{"formula": "SnGe", "sg": "Pmna", "case": "under biaxial strain of +1% in the (001) plane, other dimensions fixed", "xc": "GFN1-xTB (tight binding)", "strain energy per atom [meV/atom]": 2.393, "avg. in-plane stress (+ = tension) [GPa]": 1.289}
{"formula": "Ti₂SiGe", "sg": "Pmma", "case": "(010) in-plane biaxial strain of +2%", "xc": "SCAN", "remark": "doubtful", "strain energy per atom [meV/atom]": 7.601}
{"formula": "cubic perovskite RbZnF3", "sg": "Pm-3m", "case": "+1.5% biaxial strain in the (111) plane", "xc": "SevenNet-l3i5 (machine-learned potential)", "strain energy per atom [meV/atom]": 2.551, "avg. in-plane stress (+ = tension) [GPa]": 1.827}
{"formula": "MgZnO2", "sg": "Cm", "case": "-2% biaxial strain in the (001) plane", "xc": "PET-MAD-S 1.6+D3(BJ) (machine-learned potential)", "strain energy per atom [meV/atom]": 6.363, "avg. in-plane stress (+ = tension) [GPa]": -4.482}
{"formula": "FeB-type YNi", "sg": "Pnma", "case": "under biaxial strain of +1.6% in the (001) plane, other dimensions fixed", "xc": "MACE-MPA-0 (machine-learned potential)", "strain energy per atom [meV/atom]": 5.098, "avg. in-plane stress (+ = tension) [GPa]": 2.423}
{"formula": "Cd₄Te₃Se", "sg": "P-43m", "case": "(111) in-plane biaxial strain of +1%", "xc": "SevenNet-l3i5 (machine-learned potential)", "strain energy per atom [meV/atom]": 1.376, "avg. in-plane stress (+ = tension) [GPa]": 0.628}
{"formula": "GeSi₃", "sg": "Fmm2", "case": "-0.5% [001] uniaxial strain", "xc": "Tersoff (force field)", "strain energy per atom [meV/atom]": 0.106, "uniaxial stress σ (positive in tension) [GPa]": -0.310}
{"formula": "GeSi₄C₄Sn", "sg": "Imm2", "case": "under biaxial strain of +2% in the (001) plane, other dimensions fixed", "xc": "LDA", "remark": "doubtful", "strain energy per atom [meV/atom]": 11.44}
{"formula": "spinel silicon nitride", "case": "under biaxial strain of +1.6% in the (110) plane, other dimensions fixed", "xc": "r²SCAN", "strain energy per atom [meV/atom]": 10.41, "avg. in-plane stress (+ = tension) [GPa]": 12.72}
{"formula": "Ga₃AlAsSb₃", "sg": "P3m1", "case": "(10-10) in-plane biaxial strain of -1%", "xc": "MACE-MPA-0 (machine-learned potential)", "strain energy per atom [meV/atom]": 1.830, "avg. in-plane stress (+ = tension) [GPa]": -1.044}
{"formula": "GaAlNP", "sg": "P3m1", "case": "+1.5% shear deformation between [11-20] and [1-100]", "xc": "GGA-PBE", "strain energy per atom [meV/atom]": 0.531, "shear stress [GPa]": 0.782}
{"formula": "Co₄GeSi₃", "sg": "R3", "case": "(0001) in-plane biaxial strain of -0.5%", "xc": "GFN1-xTB (tight binding)", "strain energy per atom [meV/atom]": 0.448, "avg. in-plane stress (+ = tension) [GPa]": -1.306}